Calculations on K₂TeI₃Br in Fmm2 with DFT-PBEsol yield a formation energy per atom of -1.09 eV per atom. Calculations on Sn2GeSe4 in C2/m with AM05 (remark: doubtful: it includes the strain energy of another functional's geometry) yield a formation energy per atom of -0.31 eV per atom. Calculations on LaRuSn₃ in I4mm with hybrid DFT (HSE06) (remark: doubtful: it includes the strain energy of another functional's geometry) yield a formation energy per atom of -0.58 eV per atom. Calculations on MgNi₆Ge₆ in P6/mmm with DFT-PBEsol yield a formation energy per atom of -0.33 eV per atom. With MS-PBEl, we obtain for Cu₄Zn₄Al in I4/mmm (remark: doubtful: it includes the strain energy of another functional's geometry) a formation energy per atom of -0.09 eV per atom. With DFT-PBEsol, we obtain for MgAg₂SiS₄ in I4̄2m a formation energy per atom of -0.65 eV per atom. Calculations on InGa₃N₂Sb₂ in Cm with r2SCAN+SOC (remark: doubtful: it includes the strain energy of another functional's geometry) yield a formation energy per atom of -0.01 eV per atom. Calculations on MgCdZnO₃ in P2/m with SevenNet-0 (machine-learned potential) yield a formation energy per atom of -1.63 eV per atom. With PET-OMat-S (machine-learned potential), we obtain for Pd₅Sn in C2/m a formation energy per atom of -0.37 eV per atom. Calculations on Zn₂SnAs₃ in Cc with PET-MAD-S 1.6 (machine-learned potential) yield a formation energy per atom of -0.18 eV per atom. Calculations on SrMgZnGa₂ in I4̄m2 with DFT-PBEsol yield a formation energy per atom of -0.35 eV per atom. Calculations on zircon TbVO₄ with DFT-PBEsol (remark: doubtful: the run may have ended in a false, metastable or unconverged electronic or spin state) yield a formation energy per atom of -3.04 eV per atom.